Computed values

Q: What does DFT (PBEsol) give for Cu4 Hg2 S3 Si2 Te5 in P1?
A: The enthalpy of mixing ΔH_mix from the Pmn21 end members Cu2HgSiS4 and Cu2HgSiTe4 is 32.89 meV per atom.